First-principles data

With AM05, we obtain for Mg2SiSe4 (P-3m1) an average volume per atom of 23.3 Å³ per atom.
With PBEsol, we obtain for MgHg5SeTe5 (P3m1) an average volume per atom of 33.4 Å³ per atom.
Calculations on B8 barium monoxide with LDA yield an average volume per atom of 19.5 Å³ per atom.
With PBEsol, we obtain for BaPb3 (R-3m) (-1.6% biaxial strain in the (0001) plane) an average volume per atom of 31.7 Å³ per atom.